compound & space group & case & theory & remark & result \\
\hline
ordered Sc$_{0.125}$Al$_{0.875}$N & Cm & Ag$_\text{Sc}$ defect, ordered alloy, chemical potentials referenced to the elemental phases & HSE06 & a hybrid suits this metal reservoir poorly; not checked against measurements & E$_{f}$(q = -2, E$_{F}$ = E$_{VBM}$) 13.15 eV \\
zinc-blende AlAs & F-43m & Ru on Al's site, in the growth that favours it most, with chemical potentials relative to the elements of -0.6 eV for Ru and -0.88 eV for Al & r2SCAN with HSE06 band edges & not checked against measurements & E$_{f}$(q = +1, E$_{F}$ = E$_{VBM}$) 1.67 eV; E$_{f}$(q = 0, E$_{F}$ = E$_{VBM}$) 2.68 eV; E$_{f}$(q = -1, E$_{F}$ = E$_{VBM}$) 4.32 eV; E$_{f}$(q = -2, E$_{F}$ = E$_{VBM}$) 6.48 eV; E$_{f}$(q = -3, E$_{F}$ = E$_{VBM}$) 9.37 eV; defect formation energy with E$_{F}$ halfway between the VBM and CBM 2.68 eV \\
ordered Hf$_{0.5}$Zr$_{0.5}$O$_{2}$ & P2$_{1}$ & Si$_\text{O}$ defect, ordered alloy structure, 2a position with a local environment of 2 Zr, 1 Hf and 1 O at distances averaging 2.21 Å, each μ fixed at its elemental reference value & HSE06 & not checked against measurements & E$_{f}$(q = +2, E$_{F}$ = E$_{VBM}$) 2.23 eV; E$_{f}$(q = +1, E$_{F}$ = E$_{VBM}$) 6.20 eV; E$_{f}$(q = 0, E$_{F}$ = E$_{VBM}$) 10.19 eV; E$_{f}$(q = -2, E$_{F}$ = E$_{VBM}$) 19.46 eV \\
rutile (titanium dioxide) & - & Ru$_\text{Ti}$ defect, under the most favourable growth conditions for the dopant, Δμ_Ru = 0 eV and Δμ_Ti = -6.37 eV relative to the elemental phases & r2SCAN with HSE06 band edges & not checked against measurements & E$_{f}$(q = -2, E$_{F}$ = E$_{VBM}$) 4.97 eV; defect formation energy with E$_{F}$ halfway between the VBM and CBM 0.29 eV \\
orthorhombic antimony selenide & - & In$_\text{Sb}$ defect, Wyckoff 4c, CN = 5 (Se), d$_{avg}$ = 2.84 Å, growth conditions minimizing the formation energy, with μ_In − μ_In(element) = -1.01 eV and μ_Sb − μ_Sb(element) = 0 eV & r2SCAN+rVV10 with HSE06 band edges & not checked against measurements & E$_{f}$(q = 0, E$_{F}$ = E$_{VBM}$) 0.48 eV; defect formation energy with E$_{F}$ halfway between the VBM and CBM 0.48 eV \\
ZrSiO4 & I41/amd & La on Si's site, in the growth that favours it most, with chemical potentials relative to the elements of -8.22 eV for La and -7.11 eV for Si & r2SCAN with HSE06 band edges + a polaron self-interaction correction & not converged with the cell's size; not checked against measurements & E$_{f}$(q = 0, E$_{F}$ = E$_{VBM}$) 6.55 eV \\
ordered PbZr$_{0.5}$Ti$_{0.5}$O$_{3}$ & R3m & Si$_\text{i}$ defect, best-case growth conditions for incorporation, μ_Si = -4.39 eV with the elemental standard state as zero & r2SCAN with HSE06 band edges & a lower state may be missing; not checked against measurements & E$_{f}$(q = +4, E$_{F}$ = E$_{VBM}$) -4.89 eV; E$_{f}$(q = +3, E$_{F}$ = E$_{VBM}$) -1.67 eV; E$_{f}$(q = +2, E$_{F}$ = E$_{VBM}$) 1.06 eV; defect formation energy with E$_{F}$ halfway between the VBM and CBM 2.87 eV \\
baddeleyite (zirconia) & - & Co$_\text{i}$ defect, best-case growth conditions for incorporation, μ_Co = 0 eV with the elemental standard state as zero & r2SCAN with HSE06 band edges & a lower state may be missing; not checked against measurements & E$_{f}$(q = +3, E$_{F}$ = E$_{VBM}$) -5.16 eV; E$_{f}$(q = +2, E$_{F}$ = E$_{VBM}$) -3.80 eV; E$_{f}$(q = +1, E$_{F}$ = E$_{VBM}$) -0.73 eV; E$_{f}$(q = 0, E$_{F}$ = E$_{VBM}$) 3.26 eV; E$_{f}$(q = -1, E$_{F}$ = E$_{VBM}$) 7.68 eV; defect formation energy with E$_{F}$ halfway between the VBM and CBM 1.41 eV \\
beta-Si3N4 & P63/m & interstitial Ag, in the growth that favours it most, with chemical potentials relative to the elements of 0 eV for Ag & r2SCAN with HSE06 band edges & a lower state may be missing; an unsure finite-size correction; not checked against measurements & E$_{f}$(q = -4, E$_{F}$ = E$_{VBM}$) 26.72 eV \\
wurtzite BeO & P63mc & interstitial Mo, with the pure elements as reservoirs & HSE06 & a lower state may be missing; an unsure finite-size correction; the guest may have taken a host atom's site; a hybrid suits this metal reservoir poorly; not checked against measurements & E$_{f}$(q = +5, E$_{F}$ = E$_{VBM}$) -2.49 eV \\
hexagonal gallium nitride & - & As$_\text{N}$ defect, under the most favourable growth conditions for the dopant, Δμ_As = -0.9 eV and Δμ_N = -1.3 eV relative to the elemental phases & r2SCAN with HSE06 band edges & not converged with the cell's size; the defect may not keep this charge in a larger cell; an unsure finite-size correction; not checked against measurements & E$_{f}$(q = +3, E$_{F}$ = E$_{VBM}$) 2.81 eV \\
B-niobium pentoxide & C2/c & Ru$_\text{Nb}$ defect, under the most favourable growth conditions for the dopant, Δμ_Ru = -1.39 eV and Δμ_Nb = -7.36 eV relative to the elemental phases & r2SCAN with HSE06 band edges & not checked against measurements & E$_{f}$(q = +3, E$_{F}$ = E$_{VBM}$) -2.63 eV; E$_{f}$(q = +2, E$_{F}$ = E$_{VBM}$) -1.67 eV; E$_{f}$(q = +1, E$_{F}$ = E$_{VBM}$) -0.49 eV; E$_{f}$(q = 0, E$_{F}$ = E$_{VBM}$) 1.03 eV; E$_{f}$(q = -1, E$_{F}$ = E$_{VBM}$) 3.68 eV; E$_{f}$(q = -2, E$_{F}$ = E$_{VBM}$) 6.76 eV \\
YAl$_{3}$N$_{4}$ & Cm & Ni$_\text{Al}$ defect, chemically ordered alloy, host site 2a with 4-fold N coordination, d$_{avg}$ = 1.96 Å, in the growth limit that most favors the defect, μ_Ni = 0 eV and μ_Al = -2.23 eV vs. the elements & r2SCAN with HSE06 band edges & the host itself is unstable; the chemical potentials are unsure; an unsure finite-size correction; not checked against measurements & E$_{f}$(q = +5, E$_{F}$ = E$_{VBM}$) 0.94 eV; E$_{f}$(q = +4, E$_{F}$ = E$_{VBM}$) 0.13 eV; E$_{f}$(q = -3, E$_{F}$ = E$_{VBM}$) 10.67 eV \\
rutile tin dioxide & P4$_{2}$/mnm & Li$_\text{Sn}$ defect, under the most favourable growth conditions for the dopant, Δμ_Li = -2.83 eV and Δμ_Sn = -3.41 eV relative to the elemental phases & r2SCAN with HSE06 band edges & not checked against measurements & E$_{f}$(q = -1, E$_{F}$ = E$_{VBM}$) 7.67 eV; E$_{f}$(q = -2, E$_{F}$ = E$_{VBM}$) 9.20 eV; defect formation energy with E$_{F}$ halfway between the VBM and CBM 6.25 eV \\
InAl7N8 & Cm & interstitial Si, an ordered alloy, with chemical potentials relative to the elements of -2.71 eV for Si & r2SCAN with HSE06 band edges & a lower state may be missing; not converged with the cell's size; an unsure finite-size correction; not checked against measurements & E$_{f}$(q = +3, E$_{F}$ = E$_{VBM}$) 1.94 eV; E$_{f}$(q = +2, E$_{F}$ = E$_{VBM}$) 3.94 eV \\
3R-molybdenum disulfide & R3m & As$_\text{i}$ defect, best-case growth conditions for incorporation, μ_As = 0 eV with the elemental standard state as zero & r2SCAN+rVV10 with HSE06 band edges & a lower state may be missing; not checked against measurements & E$_{f}$(q = +2, E$_{F}$ = E$_{VBM}$) 3.23 eV; E$_{f}$(q = +1, E$_{F}$ = E$_{VBM}$) 3.66 eV; E$_{f}$(q = 0, E$_{F}$ = E$_{VBM}$) 4.50 eV; E$_{f}$(q = -1, E$_{F}$ = E$_{VBM}$) 4.96 eV; defect formation energy with E$_{F}$ halfway between the VBM and CBM 4.25 eV \\